SiH2(NEt2)2 adsorbed on fluorinated rutile SnO2(110), with 4.7 terminal F and 4.7 bridging F per nm², associative (non-dissociative) adsorption at 0.58 nm⁻² by r2SCAN+rVV10 (remark: the gap nearly closes, so it's sensitive to the cell and method; at best metastable, as a reacted form is lower in r2SCAN+rVV10) -> closest-contact distance between adsorbate H and surface F atoms not bonded to each other 2.27 Å, largest change in Si-N bond length on adsorption 0.042 Å, largest change in Si-H bond length on adsorption -0.016 Å, largest change in C-C bond length on adsorption -0.013 Å